With r²SCAN, we obtain for the (100) surface of HfGe (Fm-3m) (ending in HfGe over HfGe) an E_vac − E_F of 4.4 eV. With PBE0, we obtain for a complex of Y on the Ca site and Y on the Ca site (Y_Ca–Y_Ca) in cubic CaF2 (remark: the host may rearrange around Y_Ca–Y_Ca(-2); the host may rearrange around Y_Ca(-1)) a binding energy E_b ((Y_Ca–Y_Ca)′′ formed from Y_Ca′ + Y_Ca′, isolated defects minus complex) of 0.44 eV.